When a neutral Sb antisite on the Pd site (Sb_Pd) in PdSb2 (palladium diantimonide) [Pa-3, cubic] (24-atom supercell) is calculated with GGA-PBEsol, the electronic density of states near the Fermi level (within about 0.4 eV) is 0.383 states/eV per atom.